Computed values

When C on Si's site with added H near the interface of HfO2/SiO2 on Si0.75Ge0.25(001) strained to Si (3.1 Å into Si<sub>0.75</sub>Ge<sub>0.25</sub> from interface 1 (top (001) face of Si<sub>0.75</sub>Ge<sub>0.25</sub>, in contact with SiO<sub>2</sub>)) is calculated with r2SCAN meta-GGA (remark: one site in one model; not checked against measurements), the binding energy (positive if bound) relative to interstitial H 6.6 Å into the Si0.75Ge0.25 (Fermi level at the VBM of Si0.75Ge0.25) is 1.12 eV, the binding energy (positive if bound) relative to interstitial H 6.6 Å into the Si0.75Ge0.25 (Fermi level at mid-gap of Si0.75Ge0.25) is 1.40 eV and the binding energy (positive if bound) relative to interstitial H 6.6 Å into the Si0.75Ge0.25 (Fermi level at the CBM of Si0.75Ge0.25) is 1.24 eV.